HSE06+D3(BJ) predicts that ZrMo2Se8 in C2/m, monoclinic has a calculated band gap Eg of 0.00 eV.